{"formula": "Cs5PTe", "sg": "P4/mmm", "xc": "r2SCAN+rVV10", "nearest-neighbour Cs–P distance [Å]": 3.52, "NN Cs–Cs separation [Å]": 3.88, "nearest-neighbour Cs–Te distance [Å]": 4.02}
{"formula": "Na3PS3", "sg": "P213", "xc": "DFT-r2SCAN", "nearest-neighbour P–S distance [Å]": 2.13, "nearest-neighbour Na–S distance [Å]": 2.81}
{"formula": "Ca2YbAsCl3", "sg": "P4/mmm", "xc": "r2SCAN+rVV10", "nearest-neighbour Ca–Cl distance [Å]": 2.84, "nearest-neighbour Yb–As distance [Å]": 2.84}
{"formula": "BiCuIn4Se8", "sg": "R3m", "xc": "r2SCAN+rVV10", "nearest-neighbour Cu–Se distance [Å]": 2.45, "nearest-neighbour In–Se distance [Å]": 2.60, "nearest-neighbour Bi–Se distance [Å]": 2.86}